DFT results

Within GGA-PBEsol, Pca2₁ Hf0.5Zr0.5O2 with 3.12% Zn on cation sites, compensated by vacancies on 1.56% of O sites ((111) film at -2% biaxial strain, one quasi-random Zr16Hf15ZnO63 cell, uniform polarization reversal through the tetragonal structure) (remark: not checked against measurements; the tetragonal structure is distorted) is found to have a ΔE_sw (switching barrier) of 43.6 meV per formula unit, a total energy change on polarization reversal with the dopant configuration frozen of 12.3 meV per formula unit and a switched charge density along c divided by two (P_s) of 52.9 μC/cm².